Computed values

When a C atom (in C2F3O2; bonded to 2 O and C) of reacted CF3COOH (split into C2F3O2 (on Hf) and H (on O)) on pristine (-111) facet of m-HfO2 (adsorbed at an areal density of 0.76/nm²) is calculated with r2SCAN on r2SCAN+rVV10 geometries (remark: other products may be lower; less sure, as electrons probably drifted into a level that the hole pulls down), the QTAIM charge of C in the presence of the core hole, including the hole's charge is 0.58 e and the Bader electrons gained by the adsorbate upon core-hole creation (overestimates the charge transfer) is 0.34.

When a C atom (bonded to 2 H and 2 C; C-C 1.52 to 1.53 Å) of intact adsorbed BuPO3H2 on bare Mo(110) surface (adsorbed at an areal density of 0.65/nm²) is calculated with r2SCAN on r2SCAN+rVV10 geometries, the net Bader charge of the carbon atom in the ground state is 0.01 e, the QTAIM charge of C in the presence of the core hole, including the hole's charge is -1.09 e and the Bader electrons gained by the adsorbate upon core-hole creation (overestimates the charge transfer) is 0.33.

When a C atom (in a molecule with no bond to the surface; bonded to 3 H and C) of intact adsorbed BuNH2 on hydroxylated α-Al2O3(0001), with 15.3 bridging OH per nm² (coverage 0.73 per nm²) is calculated with r2SCAN on r2SCAN+rVV10 geometries, the net Bader charge of the carbon atom in the ground state is 0.00 e, the QTAIM charge of C in the presence of the core hole, including the hole's charge is -1.10 e and the Bader electrons gained by the adsorbate upon core-hole creation (overestimates the charge transfer) is 0.05.

When a C atom (in C12H21O5Ti; bonded to 3 H and C; C-C 1.49 Å) of the adsorbed product of the step O-Ti(C5Me5)(OMe)2* + O3 → O-Ti(OMe)2(C5Me5O3)* (earlier: Ti(C5Me5)(OMe)3 binds at O-H and loses OMe as MeOH) on (101)-oriented α-cristobalite SiO2 with a single-silanol surface concentration of 4.9 × 10¹⁴ cm⁻² (adsorbed at an areal density of 0.61/nm²) is calculated with r2SCAN on r2SCAN+rVV10 geometries (remark: the product may have lower forms), the net Bader charge of the carbon atom in the ground state is 0.03 e, the QTAIM charge of C in the presence of the core hole, including the hole's charge is -1.12 e and the Bader electrons gained by the adsorbate upon core-hole creation (overestimates the charge transfer) is 0.11.

When a C atom (in C8H13Pt; bonded to 3 C and Pt) of the adsorbed product of the step Pt(MeCp)Me3 → Pt(MeCp)Me2* + Me* on bare Cu(111) surface (adsorbed at an areal density of 1.14/nm²) is calculated with r2SCAN on r2SCAN+rVV10 geometries (remark: the product may have lower forms), the net Bader charge of the carbon atom in the ground state is -0.11 e, the QTAIM charge of C in the presence of the core hole, including the hole's charge is -1.22 e and the Bader electrons gained by the adsorbate upon core-hole creation (overestimates the charge transfer) is 0.69.

We ran r2SCAN on r2SCAN+rVV10 geometries on a C atom (in C5O5W; bonded to O and W, and to 3 Ta of the surface; one of 3 alike) of reacted W(CO)6 (split into C5O5W (on Ta) and CO (on Ta)) on bare Ta(110) surface (adsorbed at an areal density of 0.81/nm²) (remark: other products may be lower) and found that its net Bader charge of the carbon atom in the ground state is -0.48 e, its QTAIM charge of C in the presence of the core hole, including the hole's charge is -0.85 e, its Bader electrons gained by the adsorbate upon core-hole creation (overestimates the charge transfer) is 0.98 and its spread of the C 1s initial-state shifts across like atoms (highest minus lowest) is 0.11 eV.

We ran r2SCAN on r2SCAN+rVV10 geometries on a C atom (in C5H7CuO2; bonded to O and 2 C; one of 2 alike) of the adsorbed product of the step Cu(acac)2 → Cu(acac)* + acac* on bare Al(111) surface (adsorbed at an areal density of 0.91/nm²) (remark: the product may have lower forms; a charge-transfer final state, so the main line may lie higher) and found that its QTAIM charge of C in the presence of the core hole, including the hole's charge is -0.38 e and its Bader electrons gained by the adsorbate upon core-hole creation (overestimates the charge transfer) is 1.10.

We ran r2SCAN on r2SCAN+rVV10 geometries on a C atom (bonded to F, and to 3 Ru of the surface) of intact adsorbed CF on Ru(0001) slab with an ordered (2×2) overlayer of O adatoms in threefold hcp positions (¼ monolayer) (adsorbed at an areal density of 0.99/nm²) (remark: at best metastable, as a reacted form is lower) and found that its net Bader charge of the carbon atom in the ground state is 0.26 e, its QTAIM charge of C in the presence of the core hole, including the hole's charge is -0.26 e and its Bader electrons gained by the adsorbate upon core-hole creation (overestimates the charge transfer) is 1.24.

When a C atom (in C5HF6O2; bonded to O and 2 C; one of 2 alike) of reacted hexafluoroacetylacetone (enol) (split into C5HF6O2 (on Ti) and H (on O)) on pristine rutile TiO2(110) (adsorbed at an areal density of 0.87/nm²) is calculated with r2SCAN on r2SCAN+rVV10 geometries (remark: other products may be lower), the net Bader charge of the carbon atom in the ground state is 0.86 e, the QTAIM charge of C in the presence of the core hole, including the hole's charge is -0.25 e and the Bader electrons gained by the adsorbate upon core-hole creation (overestimates the charge transfer) is 0.24.

When a C atom (in C5H4F3O2, which has no bond to the surface; bonded to H and 2 C) of reacted trifluoroacetylacetone (enol) (split into C5H4F3O2 (with no bond to the surface) and H (on N)) on β-Si3N4(0001) surface with 6.0 NH2 and 6.0 NH groups per nm² (adsorbed at an areal density of 0.67/nm²) is calculated with r2SCAN on r2SCAN+rVV10 geometries (remark: other products may be lower), the net Bader charge of the carbon atom in the ground state is 0.06 e, the QTAIM charge of C in the presence of the core hole, including the hole's charge is -1.23 e and the Bader electrons gained by the adsorbate upon core-hole creation (overestimates the charge transfer) is 0.08.

When a C atom (in CHO2; bonded to H and 2 O) of reacted HCOOH (split into CHO2 (on In) and H (on O)) on fluorinated bixbyite In2O3(111) at a bridging F coverage of 3.4 nm⁻² (adsorbed at an areal density of 0.56/nm²) is calculated with r2SCAN on r2SCAN+rVV10 geometries (remark: other products may be lower; less sure, as electrons probably drifted into a level that the hole pulls down), the QTAIM charge of C in the presence of the core hole, including the hole's charge is 0.50 e and the Bader electrons gained by the adsorbate upon core-hole creation (overestimates the charge transfer) is 0.31.

When a C atom (in C4H10AlO; bonded to 3 H and C; one of 2 alike) of the adsorbed product of the step O-H* + AlMe2(OiPr) → O-AlMe(OiPr)* + CH4 on hydroxylated β-Ga2O3(010), with 5.8 terminal OH and 5.8 bridging OH per nm² (coverage 0.73 per nm²) is calculated with r2SCAN on r2SCAN+rVV10 geometries (remark: the product may have lower forms), the net Bader charge of the carbon atom in the ground state is 0.08 e, the QTAIM charge of C in the presence of the core hole, including the hole's charge is -1.09 e, the Bader electrons gained by the adsorbate upon core-hole creation (overestimates the charge transfer) is 0.11 and the spread of the C 1s initial-state shifts across like atoms (highest minus lowest) is 0.13 eV.

When a C atom (bonded to H, 2 C and Mg; one of 6 alike) of intact adsorbed MgCp2 on clean (100)-oriented TiN surface (adsorbed at an areal density of 0.86/nm²) is calculated with r2SCAN on r2SCAN+rVV10 geometries (remark: partly dissociated, with a bond stretched by over 18%; the hole is probably overscreened in this small cell; a charge-transfer final state, so the main line may lie higher), the QTAIM charge of C in the presence of the core hole, including the hole's charge is -1.31 e and the Bader electrons gained by the adsorbate upon core-hole creation (overestimates the charge transfer) is 0.66.

We ran r2SCAN on r2SCAN+rVV10 geometries on a C atom (in CHO; bonded to H and O, and to O of the surface) of reacted HCOOH (split into OH (on Zn) and CHO (on O and Zn)) on hydroxylated wurtzite ZnO(0001) surface with 5.6 OH per nm² in bridge sites (adsorbed at an areal density of 0.92/nm²) (remark: the slab has an unscreened polarization field; other products may be lower) and found that its net Bader charge of the carbon atom in the ground state is 1.67 e.

When a C atom (bonded to 2 H, C and S) of intact adsorbed EtSH on bare 4H-SiC(11-20) (adsorbed at an areal density of 0.93/nm²) is calculated with r2SCAN on r2SCAN+rVV10 geometries (remark: at best metastable, as a reacted form is lower; less sure, as electrons probably drifted into a level that the hole pulls down), the QTAIM charge of C in the presence of the core hole, including the hole's charge is -1.08 e and the Bader electrons gained by the adsorbate upon core-hole creation (overestimates the charge transfer) is 0.31.

When a C atom (bonded to 2 O and C) of intact adsorbed EtCOOH on p(2×2)-O/Ir(111) (0.25 ML, fcc hollow) (adsorbed at an areal density of 0.98/nm²) is calculated with r2SCAN on r2SCAN+rVV10 geometries (remark: at best metastable, as a reacted form is lower), the net Bader charge of the carbon atom in the ground state is 1.56 e, the QTAIM charge of C in the presence of the core hole, including the hole's charge is 0.40 e and the Bader electrons gained by the adsorbate upon core-hole creation (overestimates the charge transfer) is 0.81.

When a C atom (in C2H6Ga; bonded to 3 H and Ga; one of 2 alike) of the adsorbed product of the step O-H* + GaMe3 → O-GaMe2* + CH4 on hydroxylated rutile SnO2(110) slab, 4.7 terminal OH and 4.7 μ-OH per nm² (adsorbed at an areal density of 0.78/nm²) is calculated with r2SCAN on r2SCAN+rVV10 geometries (remark: the product may have lower forms), the net Bader charge of the carbon atom in the ground state is -0.45 e, the QTAIM charge of C in the presence of the core hole, including the hole's charge is -1.25 e, the Bader electrons gained by the adsorbate upon core-hole creation (overestimates the charge transfer) is 0.15 and the spread of the C 1s initial-state shifts across like atoms (highest minus lowest) is 0.12 eV.

We ran r2SCAN on r2SCAN+rVV10 geometries on a C atom (bonded to H and 2 C, and to Ni of the surface; one of 2 alike) of adsorbed MgCp2 (with a ligand detached from its metal) on pristine (010) facet of Pnma NiSi (smallest lattice constant b) (adsorbed at an areal density of 0.89/nm²) (remark: the thin slab distorts; the surface is metastable, as it has a lower form; partly dissociated, with a bond stretched by over 18%; at best metastable, as a reacted form is lower) and found that its net Bader charge of the carbon atom in the ground state is -0.07 e, its QTAIM charge of C in the presence of the core hole, including the hole's charge is -1.24 e, its Bader electrons gained by the adsorbate upon core-hole creation (overestimates the charge transfer) is 0.75 and its spread of the C 1s initial-state shifts across like atoms (highest minus lowest) is 0.19 eV.

When a C atom (in C6H16HfN2; bonded to 3 H and C; one of 2 alike) of the adsorbed product of the step O-H* + O-Hf(NEtMe)3* → (O)2Hf(NEtMe)2* + HNEtMe (earlier: Hf(NEtMe)4 binds at O-H and loses NEtMe as HNEtMe) on OH-terminated m-ZrO2(-111) (4.5 bridging OH nm⁻²) (adsorbed at an areal density of 0.75/nm²) is calculated with r2SCAN on r2SCAN+rVV10 geometries (remark: the product may have lower forms), the net Bader charge of the carbon atom in the ground state is 0.01 e, the QTAIM charge of C in the presence of the core hole, including the hole's charge is -1.09 e, the Bader electrons gained by the adsorbate upon core-hole creation (overestimates the charge transfer) is 0.14 and the spread of the C 1s initial-state shifts across like atoms (highest minus lowest) is 0.14 eV.

We ran r2SCAN on r2SCAN+rVV10 geometries on a C atom (in C5H2F6O2; bonded to 2 C and O) of reacted hexafluoroacetylacetone (enol) (turned into C5H3F6O3 (with OH from the slab, on Ge)) on Ge(100)-(2×1):H,OH with one of each on every dimer and all OH along the same edge of the row (adsorbed at an areal density of 0.78/nm²) (remark: other products may be lower; less sure, as electrons probably drifted into a level that the hole pulls down) and found that its QTAIM charge of C in the presence of the core hole, including the hole's charge is -0.54 e and its Bader electrons gained by the adsorbate upon core-hole creation (overestimates the charge transfer) is 0.19.

We ran r2SCAN on r2SCAN+rVV10 geometries on a C atom (in C2H5; bonded to 2 H and C, and to Al of the surface) of the adsorbed product of the step ZnEt2 → ZnEt* + Et* on clean (10-10)-oriented AlN surface (adsorbed at an areal density of 1.08/nm²) (remark: the product may have lower forms) and found that its net Bader charge of the carbon atom in the ground state is -0.63 e, its QTAIM charge of C in the presence of the core hole, including the hole's charge is -1.29 e and its Bader electrons gained by the adsorbate upon core-hole creation (overestimates the charge transfer) is 0.20.

When a C atom (in CH3; bonded to 3 H, and to C of the surface) of reacted SiMe3Cl (split into C2H6ClSi (on C) and CH3 (on C)) on clean diamond C(100)(2×1), symmetric-dimer reconstruction (adsorbed at an areal density of 0.99/nm²) is calculated with r2SCAN on r2SCAN+rVV10 geometries (remark: other products may be lower), the net Bader charge of the carbon atom in the ground state is -0.05 e, the QTAIM charge of C in the presence of the core hole, including the hole's charge is -1.16 e and the Bader electrons gained by the adsorbate upon core-hole creation (overestimates the charge transfer) is 0.68.

When C diffusing interstitially in Os [#194] (C at the maximum of the energy profile for [001] diffusion, neighboring 3 Os) is calculated with r²SCAN, the C Bader charge is -0.64 e and the C Bader volume is 6.8 Å³.

When a C atom (bonded to 3 H and C; one of 2 alike) of intact adsorbed HNEt2 on bare Rh(111) (coverage 1.01 per nm²) is calculated with r2SCAN on r2SCAN+rVV10 geometries, the net Bader charge of the carbon atom in the ground state is -0.01 e, the QTAIM charge of C in the presence of the core hole, including the hole's charge is -1.11 e, the Bader electrons gained by the adsorbate upon core-hole creation (overestimates the charge transfer) is 0.37 and the spread of the C 1s initial-state shifts across like atoms (highest minus lowest) is 0.14 eV.

We ran r2SCAN on r2SCAN+rVV10 geometries on a C atom (bonded to O and Co) of intact adsorbed CoCp(CO)2 on clean (10-10)-oriented GaN surface (adsorbed at an areal density of 1.01/nm²) (remark: less sure, as electrons probably drifted into a level that the hole pulls down) and found that its QTAIM charge of C in the presence of the core hole, including the hole's charge is 0.22 e and its Bader electrons gained by the adsorbate upon core-hole creation (overestimates the charge transfer) is 0.39.